Calculated properties

compound	symmetry	observed	theory	a-axis length [Å]
intermetallic YAl2	Fd-3m	a = 7.86 Å (MgCu2 type (C15))	revPBE	7.922